First-principles data

At the r2SCAN meta-GGA level, the neutral point defect V_Cu (next to 6 Al and 3 Y) in YCuAl (space group P6̄2m) (supercell of 27 atoms) shows a DOS within ~0.4 eV of EF of 0.529 states/eV per atom.